Computed values

[DFT (PBEsol)] Ti3S4 (P63/m): shear modulus = 58 GPa, Young's modulus = 141 GPa